Simulation summary

Task: estimate the optB88-vdW result for Br substituting for Se (site 4 of 4) in TaW3Se8 (Imm2) (1 in 16).
Answer: density of states N(E) averaged over approximately EF ± 0.4 eV 0.201 states/eV per atom

Q: What does r2SCAN+rVV10 give for GaO (Immm, orthorhombic)?
A: The theoretical lowest direct bandgap is 2.487 eV.

Task: estimate the r2SCAN+SOC result for the (110) face of ZrFeRhGa (F-43m, cubic) (4.3 Å film).
Answer: density of states N(E) averaged over approximately EF ± 0.2 eV 0.652 states/eV per atom, max. atomic spin moment ms 2.552 μB and largest orbital moment magnitude on any atom 0.048 μB

Task: estimate the DFT (PBEsol) result for indium on the germanium site (site 1 of 3) in Ca2Pt3AuGe4 (C222, orthorhombic) (1 in 12).
Answer: substitution energy 0.29 eV

Q: What does rev-vdW-DF2 give for a neutral zirconium vacancy defect (6-fold site) in Zr3C2 (R-3m, rhombohedral) (35-atom cell)?
A: The density of states N(E) averaged over approximately EF ± 0.4 eV is 0.614 states/eV per atom.

Task: estimate the DFT (r2SCAN) result for Ba2Pt6SnGe (C2/m, monoclinic).
Answer: lattice parameter a 12.47 Å, cell length b 5.668 Å and lattice constant c 8.535 Å

Q: What does DFT (r2SCAN) give for titanium on the vanadium site in A15 V3Sn (Pm-3n, cubic) (1 in 24)?
A: The density of states N(E) averaged over approximately EF ± 0.4 eV is 1.263 states/eV per atom.

Task: estimate the DFT (r2SCAN) result for Ba4Au3 (P-1, triclinic).
Answer: lattice parameter a 4.774 Å, cell length b 8.178 Å, lattice constant c 8.944 Å, volumetric mass density 6.383 g/cm^3, average nearest-neighbor distance ⟨dNN⟩ 3.293 Å and minimum interatomic distance 3.274 Å